DFT results

DFT (r2SCAN) predicts that an O atom (bonded to 1 In, 1 Ga and 1 Zn; 3.71 Å from the defect) at an O vacancy holding one H (charge -1; as H on metal; the missing O was bonded to 2 In, 1 Ga and 1 Zn; nearest metals In at 1.9 Å, Ga at 1.9 Å, Zn at 2.0 Å, In at 2.7 Å and Ga at 3.6 Å) in non-crystalline InGaZnO₄ formed by cooling at 270 kelvin per picosecond (remark: not checked against measurements; a learned potential made the glass; it may ionize in a larger cell; metals trap two of the electrons, and in HSE06 such forms are almost never as stable as charge +1; without the cell's charged background, about 0.2 eV higher per unit of positive charge; with the core hole its sign may differ) has an initial-state oxygen 1s core-electron binding energy minus its mean value in the film without defects of 0.35 eV and an O 1s BE shift (initial state only, same atom, defective minus pristine) of 0.08 eV.

DFT (r2SCAN) predicts that an O atom (bonded to 1 In, 1 Ga and 1 Zn; 3.06 Å from the defect) at an O vacancy holding two H (charge 0; as two H on metals; the missing O was bonded to 1 In, 2 Ga and 1 Zn; nearest metals Ga at 1.8 Å, Ga at 2.1 Å, In at 2.1 Å, Zn at 2.6 Å and Zn at 3.6 Å) in a-In–Ga–Zn–O with cation ratio In:Ga:Zn = 1:2:1 (remark: not checked against measurements; a learned potential made the glass; with the core hole its sign may differ) has an initial-state oxygen 1s core-electron binding energy minus its mean value in the film without defects of -0.47 eV and an O 1s BE shift (initial state only, same atom, defective minus pristine) of 0.02 eV.

DFT (r2SCAN) predicts that an O atom (bonded to 2 In, 1 Ga and 1 Zn; 3.52 Å from the defect) at an O vacancy holding one H (charge -1; as H on metal; the missing O was bonded to 3 In and 1 Zn; nearest metals Ga at 1.7 Å, In at 1.7 Å, In at 2.5 Å, In at 2.9 Å and Zn at 3.2 Å) in a-In–Ga–Zn–O with cation ratio In:Ga:Zn = 4:1:1 (remark: not checked against measurements; a learned potential made the glass; metals trap two of the electrons, and in HSE06 such forms are almost never as stable as charge +1; without the cell's charged background, about 0.2 eV higher per unit of positive charge; with the core hole its sign may differ) has an initial-state oxygen 1s core-electron binding energy minus its mean value in the film without defects of -0.08 eV and an O 1s BE shift (initial state only, same atom, defective minus pristine) of 0.18 eV.

DFT (r2SCAN) predicts that an O atom (neighbours Ga at 1.93 Å (which has 6 O), Ga at 1.99 Å (5 O), Ga at 2.16 Å (5 O), Ga at 2.20 Å (3 O); 2.96 Å from the defect) at an O vacancy holding one H (charge -1; as H on metal; the missing O was bonded to 1 In and 3 Ga; nearest metals Ga at 1.5 Å, Ga at 2.1 Å, Ga at 2.1 Å, In at 2.3 Å and In at 3.5 Å) in a-InGaO (In:Ga = 1:5) (remark: not checked against measurements; a learned potential made the glass; metals trap two of the electrons, and in HSE06 such forms are almost never as stable as charge +1; without the cell's charged background, about 0.2 eV higher per unit of positive charge; with the core hole its sign may differ) has an initial-state oxygen 1s core-electron binding energy minus its mean value in the film without defects of 0.23 eV and an O 1s BE shift (initial state only, same atom, defective minus pristine) of -0.43 eV.

DFT (r2SCAN) predicts that an O atom (bonded to 1 In and 3 Zn; to 2 In and 2 Zn without the defect; 3.05 Å from the defect) at an O vacancy holding two H (charge 0; as two H on metals; the missing O was bonded to 3 In and 1 Zn; nearest metals In at 2.1 Å, Zn at 2.3 Å, In at 2.5 Å, In at 2.6 Å and Zn at 3.4 Å) in amorphous In-Ga-Zn oxide (In:Ga:Zn = 1:1:2) (remark: not checked against measurements; a learned potential made the glass; includes a lasting rearrangement of the glass; with the core hole its sign may differ) has an initial-state oxygen 1s core-electron binding energy minus its mean value in the film without defects of -0.09 eV and an O 1s BE shift (initial state only, same atom, defective minus pristine) of -0.33 eV.

DFT (r2SCAN) predicts that an O atom (bonded to 2 In, 1 Ga and 1 Zn; 2.71 Å from the defect) at an O vacancy holding one H (charge +1; as H on metal; the missing O was bonded to 1 In and 2 Ga; nearest metals Ga at 1.8 Å, In at 2.0 Å, Ga at 2.7 Å, Zn at 3.2 Å and In at 3.3 Å) in a-In–Ga–Zn–O with cation ratio In:Ga:Zn = 2:1:1 (remark: not checked against measurements; a learned potential made the glass; without the cell's charged background, about 0.2 eV higher per unit of positive charge; with the core hole its sign may differ) has an initial-state oxygen 1s core-electron binding energy minus its mean value in the film without defects of 0.38 eV and an O 1s BE shift (initial state only, same atom, defective minus pristine) of 0.01 eV.

DFT (r2SCAN) predicts that an O atom (bonded to 2 In and 1 Zn; 3.54 Å from the defect) at an O vacancy (charge +2; the missing O was bonded to 2 In, 1 Ga and 1 Zn; nearest metals Ga at 2.1 Å, In at 2.4 Å, In at 2.5 Å, Zn at 2.7 Å and In at 3.0 Å) in a-In–Ga–Zn–O with cation ratio In:Ga:Zn = 4:2:3 (remark: not checked against measurements; a learned potential made the glass; without the cell's charged background, about 0.2 eV higher per unit of positive charge; with the core hole its sign may differ) has an initial-state oxygen 1s core-electron binding energy minus its mean value in the film without defects of 0.14 eV and an O 1s BE shift (initial state only, same atom, defective minus pristine) of 0.23 eV.

DFT (r2SCAN) predicts that an O atom (bonded to 2 In and 1 Ga; 2.54 Å from the defect) at interstitial H (charge -1; as H on metal; nearest metals Zn at 1.7 Å, Zn at 1.8 Å, Zn at 1.9 Å, In at 3.3 Å and In at 3.3 Å) in amorphous In-Ga-Zn oxide (In:Ga:Zn = 5:1:3) (remark: not checked against measurements; a learned potential made the glass; usually not the lowest form at this charge; without the cell's charged background, about 0.2 eV higher per unit of positive charge; with the core hole its sign may differ) has an initial-state oxygen 1s core-electron binding energy minus its mean value in the film without defects of -0.48 eV and an O 1s BE shift (initial state only, same atom, defective minus pristine) of -0.24 eV.

DFT (r2SCAN) predicts that an O atom (bonded to 1 In and 3 Zn; 3.43 Å from the defect) at an O vacancy (charge 0; the missing O was bonded to 2 In and 1 Ga; nearest metals In at 1.6 Å, Ga at 1.9 Å, In at 2.0 Å, Ga at 3.2 Å and Ga at 3.2 Å) in a-In–Ga–Zn–O with cation ratio In:Ga:Zn = 1:3:2 (remark: not checked against measurements; a learned potential made the glass; with the core hole its sign may differ) has an initial-state oxygen 1s core-electron binding energy minus its mean value in the film without defects of -0.17 eV and an O 1s BE shift (initial state only, same atom, defective minus pristine) of 0.05 eV.

DFT (r2SCAN) predicts that an O atom (bonded to 1 In, 1 Ga and 1 Zn; to 1 In, 1 Ga and 2 Zn without the defect; 3.08 Å from the defect) at interstitial H (charge -1; as H on metal; nearest metals Ga at 1.6 Å, Ga at 2.4 Å, Zn at 2.5 Å, Zn at 3.0 Å and In at 3.5 Å) in a-In–Ga–Zn–O with cation ratio In:Ga:Zn = 2:2:1 (remark: not checked against measurements; a learned potential made the glass; usually not the lowest form at this charge; includes a lasting rearrangement of the glass; without the cell's charged background, about 0.2 eV higher per unit of positive charge; with the core hole its sign may differ) has an initial-state oxygen 1s core-electron binding energy minus its mean value in the film without defects of -0.40 eV and an O 1s BE shift (initial state only, same atom, defective minus pristine) of -0.43 eV.

DFT (r2SCAN) predicts that an O atom (bonded to 4 Zn; 3.04 Å from the defect) at an O vacancy holding one H (charge +1; as H on metal; the missing O was bonded to 1 Ga and 3 Zn; nearest metals Zn at 1.5 Å, Zn at 2.1 Å, Zn at 2.1 Å, Ga at 2.4 Å and Zn at 3.4 Å) in amorphous Ga-Zn oxide (Ga:Zn = 1:5) (remark: not checked against measurements; a learned potential made the glass; without the cell's charged background, about 0.2 eV higher per unit of positive charge; with the core hole its sign may differ) has an initial-state oxygen 1s core-electron binding energy minus its mean value in the film without defects of 0.08 eV and an O 1s BE shift (initial state only, same atom, defective minus pristine) of 0.12 eV.

DFT (r2SCAN) predicts that an O atom (bonded to 3 In; 3.23 Å from the defect) at an O vacancy holding one H (charge -1; as H on metal; the missing O was bonded to 3 In and 1 Ga; nearest metals Ga at 1.7 Å, In at 2.4 Å, In at 2.6 Å, In at 2.9 Å and In at 3.4 Å) in a-In–Ga–Zn–O with cation ratio In:Ga:Zn = 3:1:1 (remark: not checked against measurements; a learned potential made the glass; it may ionize in a larger cell; metals trap two of the electrons, and in HSE06 such forms are almost never as stable as charge +1; includes a lasting rearrangement of the glass; without the cell's charged background, about 0.2 eV higher per unit of positive charge; with the core hole its sign may differ) has an initial-state oxygen 1s core-electron binding energy minus its mean value in the film without defects of -0.30 eV and an O 1s BE shift (initial state only, same atom, defective minus pristine) of 0.13 eV.

DFT (r2SCAN) predicts that an O atom (bonded to 3 In and 1 Zn; 2.50 Å from the defect) at an O vacancy (charge +2; the missing O was bonded to 3 In; nearest metals In at 1.9 Å, In at 2.1 Å, In at 2.6 Å, Zn at 2.9 Å and Zn at 3.3 Å) in amorphous In-Zn oxide (In:Zn = 1:1) (remark: not checked against measurements; a learned potential made the glass; without the cell's charged background, about 0.2 eV higher per unit of positive charge; with the core hole its sign may differ) has an initial-state oxygen 1s core-electron binding energy minus its mean value in the film without defects of 0.17 eV and an O 1s BE shift (initial state only, same atom, defective minus pristine) of 0.36 eV.

DFT (r2SCAN) predicts that an O atom (of a hydroxyl; neighbours Ga at 1.87 Å (which has 5 O), In at 2.18 Å (6 O); H at 0.984 Å; 0.98 Å from the defect) at interstitial H (charge +1; as a hydroxyl; nearest metals Ga at 2.5 Å, Ga at 2.6 Å, In at 2.7 Å, Ga at 2.7 Å and In at 2.9 Å) in a-InGaO (In:Ga = 1:2) (remark: not checked against measurements; a learned potential made the glass; includes a lasting rearrangement of the glass; without the cell's charged background, about 0.2 eV higher per unit of positive charge; with the core hole its sign may differ) has an initial-state oxygen 1s core-electron binding energy minus its mean value in the film without defects of 0.38 eV and an O 1s BE shift (initial state only, same atom, defective minus pristine) of 0.22 eV.

DFT (r2SCAN) predicts that an O atom (bonded to 1 Ga and 3 Zn; 3.28 Å from the defect) at interstitial H (charge -1; as a hydroxyl; nearest metals Zn at 2.4 Å, Zn at 2.5 Å, Ga at 2.8 Å, Ga at 2.9 Å and Zn at 2.9 Å) in a-In–Ga–Zn–O with cation ratio In:Ga:Zn = 1:3:6 (remark: not checked against measurements; a learned potential made the glass; it may ionize in a larger cell; metals trap two of the electrons, and in HSE06 such forms are almost never as stable as charge +1; without the cell's charged background, about 0.2 eV higher per unit of positive charge; with the core hole its sign may differ) has an initial-state oxygen 1s core-electron binding energy minus its mean value in the film without defects of -0.20 eV and an O 1s BE shift (initial state only, same atom, defective minus pristine) of -0.29 eV.

DFT (r2SCAN) predicts that an O atom (bonded to 1 In and 3 Zn; 3.06 Å from the defect) (the lower in shift of 2 such) at an O vacancy (charge +2; the missing O was bonded to 1 In and 3 Zn; nearest metals In at 2.1 Å, Zn at 2.3 Å, Zn at 2.7 Å, Zn at 3.1 Å and Zn at 3.2 Å) in a-InZnO (In:Zn = 1:3) (remark: not checked against measurements; a learned potential made the glass; without the cell's charged background, about 0.2 eV higher per unit of positive charge; with the core hole its sign may differ) has an initial-state oxygen 1s core-electron binding energy minus its mean value in the film without defects of 0.19 eV and an O 1s BE shift (initial state only, same atom, defective minus pristine) of 0.05 eV.

DFT (r2SCAN) gives an O atom (bonded to 3 In and 1 Ga; 2.59 Å from the defect) at an O vacancy holding two H (charge +2; as one H on metal and a hydroxyl; the missing O was bonded to 2 In and 1 Ga; nearest metals Ga at 1.9 Å, In at 2.3 Å, In at 2.3 Å, Ga at 3.6 Å and In at 3.7 Å) in a-InGaO (In:Ga = 1:1) (remark: not checked against measurements; a learned potential made the glass; without the cell's charged background, about 0.2 eV higher per unit of positive charge; with the core hole its sign may differ) an initial-state oxygen 1s core-electron binding energy minus its mean value in the film without defects of 0.23 eV and an O 1s BE shift (initial state only, same atom, defective minus pristine) of 0.22 eV.